formula  system  theory  remark  S z-coordinate relative to the top atoms of the clean slab (positive towards vacuum) [Å]  distance between S and the closest N atom [Å]  distance between S and the closest Ti atom [Å]  Bader charge on S [e]
subsurface S_i below TiN(100)  S: 1.4 at./nm², strongest-binding site 2.15–4.3 Å deep  rev-vdW-DF2  a host atom moved far off its site; metastable, as a structure with a displaced host atom lies over 1 eV lower  -4.03  1.66  2.21  -0.49